First-principles data

tetragonal Al3Ir2Mn in P4/mmm by HSE06 => N(E) within ~0.2 eV of E_F 0.235 states/eV per atom, degree of spin polarisation around E_F -48.06 %, largest local magnetic moment (spin contribution) 3.542 Bohr magnetons
ZrTiSi in P4/nmm, (100) surface, 9.4 Å film by BEEF-vdW => N(E) within ~0.2 eV of E_F 1.209 states/eV per atom
(110) monoclinic N5Ti6 surface in C2/m, 12.8 Å film by HSE06 => N(E) within ~0.2 eV of E_F 0.364 states/eV per atom
LaRuGe in P4/nmm, (100) surface, 4.3 Å film by HSE06 => N(E) within ~0.2 eV of E_F 0.893 states/eV per atom
tetragonal BaBiCu in I4_1md by r²SCAN => N(E) within ~0.2 eV of E_F 0.085 states/eV per atom
(100) tetragonal InLaY2 surface in I-4m2, 4.8 Å film by vdW-DF-cx => N(E) within ~0.2 eV of E_F 1.600 states/eV per atom
(010) monoclinic CY surface in C2/m, 5.2 Å film by HSE12s => N(E) within ~0.2 eV of E_F 0.583 states/eV per atom
(11-20) hcp Au surface in P6_3/mmc, 4.3 Å film by LDA (remark: doubtful) => N(E) within ~0.2 eV of E_F 0.364 states/eV per atom
RuNiGeSi in P21, (001) surface, 13.9 Å film by PBEsol => N(E) within ~0.2 eV of E_F 0.373 states/eV per atom
NbRh2Al, (110) film, about 8 Å thick by BEEF-vdW => N(E) within ~0.2 eV of E_F 0.833 states/eV per atom
GdCr2Si2 in I4/mmm, (100) surface, 7.6 Å film by PBEsol (remark: doubtful) => N(E) within ~0.2 eV of E_F 0.856 states/eV per atom, degree of spin polarisation around E_F -9.32 %, largest local magnetic moment (spin contribution) 7.082 Bohr magnetons
orthorhombic La2Pd2RhSn3Y in Amm2 by HSE06 => N(E) within ~0.2 eV of E_F 0.327 states/eV per atom
tetragonal SiTeV in P4/nmm by HSE06+D3(BJ) => N(E) within ~0.2 eV of E_F 0.420 states/eV per atom
Zr2Sn, (100) film, about 8 Å thick, with Al for the outermost Sn by r²SCAN => N(E) within ~0.2 eV of E_F 1.262 states/eV per atom
(001) tetragonal Ge2IrMo2Ni surface in P-4m2, 12.6 Å film by r²SCAN => N(E) within ~0.2 eV of E_F 0.638 states/eV per atom, degree of spin polarisation around E_F 4.10 %, largest local magnetic moment (spin contribution) 0.921 Bohr magnetons
(101) tetragonal Sn3Y5 surface in I4/mcm, 5.4 Å film by HSE06 => N(E) within ~0.2 eV of E_F 0.597 states/eV per atom
tetragonal AgHfZr in P4/mmm by r2SCAN+SOC => N(E) within ~0.2 eV of E_F 0.419 states/eV per atom
tetragonal PdTiZr in P4/nmm by r²SCAN => N(E) within ~0.2 eV of E_F 0.781 states/eV per atom
Cu4NiPt4, thin (001)-oriented layer, about 7 Å thick (on the ordered crystal's own axes) by WC => N(E) within ~0.2 eV of E_F 1.056 states/eV per atom
(10-10) trigonal Pt7Rh2 surface in P-31m, 16.5 Å film by PBEsol => N(E) within ~0.2 eV of E_F 1.894 states/eV per atom
Hf2Pd3Ag in P4mm, (110) surface, 7.3 Å film by r2SCAN+SOC => N(E) within ~0.2 eV of E_F 0.513 states/eV per atom
(110) cubic AlCoIrV surface in F-43m, 4.2 Å film by HSE06 => N(E) within ~0.2 eV of E_F 0.302 states/eV per atom, degree of spin polarisation around E_F 14.88 %, largest local magnetic moment (spin contribution) 1.738 Bohr magnetons
TaFeRhZn in F-43m, (110) surface, 6.4 Å film by r²SCAN => N(E) within ~0.2 eV of E_F 0.690 states/eV per atom, degree of spin polarisation around E_F -20.42 %, largest local magnetic moment (spin contribution) 2.605 Bohr magnetons
Zr3NbC2N2 in P-6m2, (11-20) surface, 7.9 Å film by HSE06 => N(E) within ~0.2 eV of E_F 0.345 states/eV per atom